Calculated properties

Formula; Case; Theory; Remark; d_TS(H–Cl) of the bond formed in the reaction [Å]; d_TS(Hf–O) of the bond formed in the reaction [Å]; d_TS(O–H) of the bond cleaved in the reaction [Å]; Minimum possible magnitude of the transition state's imaginary frequency [cm^-1]
disordered RuO2 layer on Ru(0001), with 3.8 OH per nm² (a model of ruthenium's native oxide); reaction O-H* + HfCl4 → O-HfCl3* + HCl, 1.57 nm² cell; r2SCAN+rVV10; "a structure isn't fully relaxed; one patch of a glass that a learned potential made"; 1.33; 1.96; 1.75; 176